{"formula": "AlCoLa", "sg": "C2/m", "xc": "r²SCAN", "bulk resistivity times mean free path along the axis where the product is largest [×10⁻¹⁶ Ω m²]": 33.2}
{"formula": "Sn2Zn3Y3", "sg": "Cmcm", "xc": "r²SCAN", "average QTAIM atomic volume of Y [Å³]": 17.9, "average QTAIM atomic volume of Zn [Å³]": 22.3, "average QTAIM atomic volume of Sn [Å³]": 31.1}
{"formula": "TlFeS2O8", "sg": "R-3", "xc": "r²SCAN+U", "magnetization M [μB per atom]": 0.00}
{"formula": "TaPd4Au4", "sg": "I4/mmm", "xc": "r²SCAN", "ratio of absorption cross-section to particle volume for a small sphere suspended in water at wavelengths of 400 to 700 nm [μm²/μm³]": 12, "ratio of absorption cross-section to particle volume for a small sphere suspended in water at wavelengths of 700 to 1350 nm [μm²/μm³]": 3.3}
{"formula": "BaNa2GeTe4", "sg": "I-42m", "xc": "r²SCAN+rVV10", "V/N [Å³/atom]": 32.2}
{"formula": "zircon-type CrEuO4", "xc": "r²SCAN", "electron occupation of the 2p subshell per oxygen atom": 4.7, "band center ε_2p − EF of occupied O states [eV]": -4.64}
{"formula": "CrMnFeSi", "sg": "F-43m", "xc": "r²SCAN", "local magnetic moment on Cr [μ_B]": 1.49, "local magnetic moment on Mn [μ_B]": -0.96, "local magnetic moment on Fe [μ_B]": 0.45}
{"formula": "BaS6", "sg": "Pbca", "xc": "r²SCAN+rVV10 shifted to the HSE06 gap", "zero-frequency electronic refractive index": 2.52, "high-frequency relative permittivity": 6.36, "real refractive index (589 nm)": 3.22, "optical birefringence (λ → ∞)": 0.594, "birefringence at 589 nm": 1.320, "direct absorption onset at α = 1 μm⁻¹ [eV]": 1.99}
{"formula": "IrPa3Cs2O12", "sg": "C2/m", "xc": "r²SCAN", "electron effective mass mn* (density of states) [m_e]": 6.0, "effective DOS Nc (T = 300 K) [per cm³]": 3.6e+20, "separation between the lowest conduction band and the next one of the same spin [eV]": 0.00, "hole effective mass mh* [m_e]": 11, "density of states effective mass of holes [m_e]": 5.2, "Nv at 300 K [per cm³]": 3e+20}
{"formula": "CuFrO2", "sg": "Cmcm", "xc": "r²SCAN", "formation energy relative to the convex hull [meV atom⁻¹]": 0.0, "density [g/cc]": 5.76, "spin-orbit-corrected formation energy per atom [eV/atom]": -1.102}
{"formula": "Al3PdBa2", "sg": "P6_3/mmc", "xc": "r²SCAN", "imaginary part of the interband dielectric function at 3 eV": 14, "imaginary part of the interband dielectric function at 5 eV": 5.5}
{"formula": "Sc4InSnC2", "sg": "P-6m2", "xc": "r²SCAN", "electric field gradient Vzz at C [×10²¹ V/m²]": 0.49, "carbon electric field gradient (EFG) asymmetry parameter": 0.00}
{"formula": "PbRbSbBr6", "sg": "P312", "xc": "r²SCAN+rVV10 shifted to the HSE06 gap", "zero-frequency electronic refractive index": 2.06, "high-frequency relative permittivity": 4.23, "real refractive index (589 nm)": 2.17, "optical birefringence (λ → ∞)": 0.021, "birefringence at 589 nm": 0.029, "Abbe's number": 12}
{"formula": "ZnBeSi2As4", "sg": "I-4", "xc": "r²SCAN", "electron occupation of the 3d subshell per zinc atom": 10, "barycentre of the filled part of the Zn 3d band referenced to the valence band edge Ev [eV]": -6.88, "electron occupation of the 3p subshell per silicon atom": 2.4, "electron occupation of the 4s subshell per arsenic atom": 1.5, "barycentre of the filled part of the As 4s band referenced to the valence band edge Ev [eV]": -11.15, "electron occupation of the 4p subshell per arsenic atom": 3.8}
{"formula": "Ir2S2BrCl", "sg": "Pmm2", "xc": "r²SCAN+rVV10 shifted to the HSE06 gap", "RI at 589 nm (along a)": 3.12, "RI at 589 nm (along b)": 6.45, "nc(589 nm)": 2.69}
{"formula": "Ag3MgBa2", "sg": "Fmmm", "xc": "r²SCAN", "width of the hyperbolic region [eV]": 0.00, "mean imaginary part of the interband dielectric function from 800 to 2500 nm": 25}